GaCsS2-mC16 in C2/c, no. 15, (001) slab, 13.8 Å thick by SCAN -> electron affinity (EA) 2.47 eV
Hf2SrBaO6 in Cmmm, no. 65 by GW (G0W0 from PBE) -> theoretical VBM–CBM gap 5.12 eV
NbZrHfN3 in P3m1, no. 156, (11-20) slab, 6.3 Å thick by DFT-r2SCAN -> theoretical VBM–CBM gap 0.00 eV
AlScN2 in R-3m, no. 166, (11-20) slab, 9.2 Å thick by DFT-PBE -> E_surf 2.50 J/m²
NbLiO3, (10-11)-cut slab, ~9 Å thick, outermost O replaced by S by DFT-r2SCAN -> ionization energy 7.26 eV
FeMnSe2 in P-4m2, no. 115, atomically thin sheet, 2-layer by rev-vdW-DF2 -> net magnetization 0.60 μB per atom
2H-Ge, (11-20) slab, 10.0 Å film with H-terminated surfaces by SCAN -> ionization energy 4.57 eV
Si2CGe in Pmm2, no. 25, neutral Ge self-interstitial, 32-atom simulation cell, with respect to the elemental phases by PET-OMat-S (machine-learned potential) -> defect formation enthalpy ΔH_f 1.35 eV
Al3GaO6 in R-3, no. 148, (11-20) slab, 9.8 Å thick by r2SCAN+D3(BJ) -> ionization energy 8.00 eV
Sn6SiGeO16 in Immm by DFT-PBE -> volume 11.6 Å^3/atom
Hg3CdSe4 in P-42m, no. 111, neutral Hg vacancy defect (site 2 of 2), (001)-oriented, in-plane biaxial strain of -0.5%, supercell size 32 atoms by DFT-r2SCAN -> theoretical E_gap (HOMO-LUMO) 0.000 eV
hcp Cu in P6_3/mmc, no. 194, (0001) slab, 6.3 Å thick by DFT-PBE -> work function φ 4.71 eV; vs measured: Cu (Fm-3m): work function = 4.4 eV (clean surface)
Hf6O in P-31c, no. 163, neutral O vacancy defect, 42-atom host supercell, Hf-rich regime by DFT-r2SCAN -> defect formation enthalpy ΔH_f 0.12 eV
AlGa2In2As5 in Cm, no. 8, neutral As vacancy defect (next to 3 Ga and 1 In), 30-atom simulation cell, with respect to the elemental phases by revPBE (remark: doubtful: it includes the strain energy of another functional's geometry) -> defect formation enthalpy ΔH_f 2.35 eV
GeSi2C2Sn in Cm, no. 8, (010) slab, 5.2 Å thick by DFT-PBEsol -> density of states within about 0.2 eV of the Fermi energy 0.400 states/eV per atom
In3GaN4 in P3m1, Pb substituting for Ga, 1 in 4 by MACE-MPA-0 (machine-learned potential) -> substitution energy 2.33 eV
Si3C in P3m1, no. 156, (11-20) slab, 6.7 Å thick by DFT-r2SCAN -> mean NN distance 1.966 angstrom, slab thickness between the outermost nuclei 6.425 angstrom, minimum interatomic distance 1.812 angstrom
Mg2Ag2CO in R3m, no. 160, at a (0001) biaxial strain of -0.8%, indices referred to the ordered structure's axes by DFT-r2SCAN -> density of states within about 0.4 eV of the Fermi energy 0.276 states/eV per atom
GaP, (110)-cut slab, ~12 Å thick, outermost P replaced by Sb by DFT-PBE -> mean NN distance 2.396 angstrom, vertical distance between the top and bottom atoms 10.97 angstrom, minimum distance d_min from a substitution site to any atom in the rest of the slab 2.570 angstrom
SnSiO4 in C222_1, no. 20 by DFT-PBEsol -> unit cell dimension a 7.210 angstrom, b lattice parameter 7.235 angstrom, lattice constant c 7.475 angstrom
GaAl2P3 in P3m1 by PET-OMat-S+D3(BJ) (machine-learned potential) -> volume 20.2 Å^3/atom
Nb2TiC3 in Immm, no. 71 by SevenNet-0 (machine-learned potential) -> transverse sound velocity v_t of the polycrystalline aggregate 4.405 km s⁻¹, Debye characteristic temperature from elastic data 658.1 K
TaAlO4 in Pbcn, no. 60, (010) slab, 5.6 Å thick by DFT-PBEsol -> E_surf 0.96 J/m²
AlIn5P6 in P3m1, no. 156, neutral P vacancy defect (site 1 of 6), 36-atom simulation cell, with respect to the elemental phases by DFT-PBE (remark: doubtful) -> defect formation enthalpy ΔH_f 2.30 eV
GeSi5N8 in Pm, no. 6, Si-site In (site 4 of 5), substitution level 1/10 by PBE+D3 (remark: doubtful: the moment doesn't fit the electron count, so bands are partly filled on this k-mesh) -> total spin magnetic moment of the cell 0.667 μB, largest atomic spin magnetic moment 0.078 μB
Al4Ga2PAs5 in P3m1, no. 156, neutral Al vacancy defect (site 4 of 4), 36-atom simulation cell, with respect to the elemental phases by PET-OMat-S (machine-learned potential) -> defect formation enthalpy ΔH_f 3.64 eV
wurtzite ZnSe in P63mc, Al substituting for Zn, under +2% of biaxial strain in the (0001) plane, 5.56% Al by DFT-PBEsol -> theoretical maximum gap around the Fermi energy 0.955 eV, theoretical E_gap (HOMO-LUMO) 0.000 eV; vs measured: undoped ZnSe (wurtzite, P63mc): band gap = 2.8 eV
GaAlAsSb in Pm, no. 6 by PET-OMat-S (machine-learned potential) -> compression modulus 53 GPa
α-quartz GeO2, (0001) slab, 5.7 Å thick by DFT-PBE -> theoretical min. direct gap 2.201 eV; vs measured: bulk GeO2 (hexagonal, quartz type, P3121): band gap = 6.6 eV
Ge3Si in C2/m, no. 12, neutral Si vacancy defect, (11-20) biaxial strain ε = +1%, 32-atom cell, Si-rich limit by DFT (LDA) (remark: doubtful) -> defect formation enthalpy ΔH_f 2.25 eV
CdMgSe2 in P3m1, no. 156, (11-20) slab, 4.3 Å thick by DFT-PBEsol (remark: doubtful: it includes the strain energy of another functional's geometry) -> E_surf 0.34 J/m²
CuPt-ordered AlGaAs2, (11-20) slab, 10.2 Å thick by DFT-PBE -> mean NN distance 2.472 angstrom, slab thickness between the outermost nuclei 8.619 angstrom, minimum interatomic distance 2.445 angstrom